Simulation summary

## LaSr3Pd (I4mm)
HSE06 results
heat of formation: -0.24 eV atom⁻¹

## InAlPAs (Cm)
MACE-MPA-0 (machine-learned potential) results
heat of formation: -0.37 eV atom⁻¹

## MoNi2Ag (P4/mmm)
RPA@r²SCAN results
heat of formation: 0.12 eV atom⁻¹

## CrMnSe4 (C2/m)
optPBE-vdW results
heat of formation: -0.49 eV atom⁻¹

## TiRu3Al5 (Imm2)
OFR2 results
remark: doubtful: it includes the strain energy of another functional's geometry
heat of formation: -0.34 eV atom⁻¹

## Sc4CSeS2 (Cmme)
HSE06 results
remark: doubtful: it includes the strain energy of another functional's geometry
heat of formation: -1.65 eV atom⁻¹

## WCoNi2Al4 (P4/mmm)
PET-OMat-S (machine-learned potential) results
remark: doubtful: it relaxed to a cell whose proportions differ from the given one's by over 8%
heat of formation: -0.35 eV atom⁻¹

## AgAlGeO4 (I-4), ordering with I-4 symmetry, 33% of pairs unlike
PBEsol results
heat of formation: -1.79 eV atom⁻¹

## Ba4Ge3O10 (I4/mmm)
PBEsol results
heat of formation: -2.36 eV atom⁻¹

## Pt6Ni5Si (Cmmm)
r2SCAN results
heat of formation: -0.24 eV atom⁻¹

## MoSn2S4Se2 (P-3m1)
PET-MAD-S 1.6 (machine-learned potential) results
remark: doubtful: it includes the strain energy of another functional's geometry
heat of formation: -0.44 eV atom⁻¹

## ordered Au2Te0.5Se2.5 (I4/m)
MACE-MPA-0 (machine-learned potential) results
heat of formation: 0.04 eV atom⁻¹

## CuCaAlSe3 (Cm)
AM05 results
heat of formation: -0.91 eV atom⁻¹

## Al2AgCu4 (R3m)
SevenNet-0 (machine-learned potential) results
heat of formation: -0.03 eV atom⁻¹

## Mg3ZnPb2S4Se2 (P1)
AM05 results
remark: doubtful: it includes the strain energy of another functional's geometry
heat of formation: -0.88 eV atom⁻¹

## W5Mo3 (P4/mmm)
SevenNet-l3i5 (machine-learned potential) results
heat of formation: -0.03 eV atom⁻¹

## SrRhH6 (R-3m)
PBEsol results
heat of formation: -0.11 eV atom⁻¹

## GeSi4C (P3m1)
LDA results
heat of formation: 0.36 eV atom⁻¹

## In4GaSb5 (R-3m)
r²SCAN+rVV10+SOC results
remark: doubtful: it includes the strain energy of another functional's geometry
heat of formation: -0.04 eV atom⁻¹

## C4H6O2Se2 (P-1)
LDA results
remark: doubtful: it includes the strain energy of another functional's geometry
heat of formation: -0.41 eV atom⁻¹

## Sc5AlN6 (P4/mmm)
WC results
remark: doubtful: it includes the strain energy of another functional's geometry
heat of formation: -1.94 eV atom⁻¹

## Zr6GeSb2 (P-62m), ordering with P-62m symmetry, 42% of pairs unlike
AM05 results
remark: doubtful: it includes the strain energy of another functional's geometry
heat of formation: -0.69 eV atom⁻¹

## USb2 (P4/nmm)
LDA results
remark: not the ground state; doubtful: it includes the strain energy of another functional's geometry
heat of formation: -0.15 eV atom⁻¹
observed: formation enthalpy = -173.6 kJ/mol (298.15 K, direct reaction calorimetry)

## Ga4BPAs4 (Imm2)
PBEsol results
heat of formation: -0.16 eV atom⁻¹